Calculated properties

r2SCAN+rVV10 run on orthorhombic Br₂Mg₄Se₃ (space group Fdd2) finished: V/N = 22.5 Å³/atom
r²SCAN run on monoclinic CaLi₃N₄SiY (space group C2/m) finished: V/N = 11.1 Å³/atom
r²SCAN run on cubic NdPtSb (space group F4̄3m) finished: ΔH_f = -1.30 eV atom⁻¹
r²SCAN run on rhombohedral AlCr₂O₆V (space group R3) finished: ΔH_f = -2.68 eV atom⁻¹
r²SCAN run on triclinic Cu₂Fe₃S₁₀ (space group P1) finished: compression modulus = 120 GPa
r2SCAN+rVV10 run on monoclinic Ag₂InS₄Sc (space group P2/m) finished: mass per unit volume = 5.33 g cm⁻³, signed distance to the hull of all other phases (positive above) = 50 meV per atom, E_coh = 4.12 eV atom⁻¹
HSE run on double perovskite lanthanum cobalt manganite (space group P2₁/c) finished: theoretical smallest direct gap = 3.30 eV, mass per unit volume = 6.89 g cm⁻³, signed distance to the hull of all other phases (positive above) = -32 meV per atom
HSEsol run on triclinic Ag₆AtIn₆S₅SbTe₅ (space group P1) finished: ΔH_f = -0.37 eV atom⁻¹
r²SCAN run on orthorhombic Co₃CuInNb₃Sn₂ (space group Imm2), (1 3 0) surface, treated as non-magnetic (remark: may be polar) finished: surface energy per unit area = 2.24 J/m²
r²SCAN run on trigonal Ag₂AlGaO₄ (space group P3̄m1) finished: compression modulus = 167 GPa
r2SCAN+rVV10 run on orthorhombic Ni₂TaTe₂ (space group Pnma), (0 0 1) surface, treated as non-magnetic finished: surface energy per unit area = 0.19 J/m²
r²SCAN run on tetragonal Er₄N₄W (space group P4/nmm) finished: ΔH_f = -1.80 eV atom⁻¹
r²SCAN run on monoclinic B₂Cs₂Ga₂O₇ (space group P2₁/c) finished: modulus of elasticity in shear = 17 GPa, elastic modulus (E) = 44 GPa
r²SCAN run on hexagonal Lu₂O₂S (lutetium oxysulfide) (space group P6₃/mmc) finished: mass per unit volume = 8.93 g cm⁻³, signed distance to the hull of all other phases (positive above) = -92 meV per atom, E_coh = 6.91 eV atom⁻¹ [experiment: Lu2O2S (hexagonal, P-3m1): density 9.02 g/cm³]
r²SCAN run on orthorhombic BaCuGa (space group Pnma) finished: magnetic moment = 0.00 μ_B/atom
HSE run on tetragonal Al₈Hg₆PbTe₂₀ (space group I4̄) finished: theoretical smallest direct gap = 0.89 eV